Si solute at the Σ5(310)[001] STGB in bcc Ta, one solute per 1.04 nm² of GB, occupying the Ta site that is most compressed by r2SCAN (remark: this method missed its lab check) → segregation energy from a substitutional site in bulk Ta (negative if bound) -0.69 eV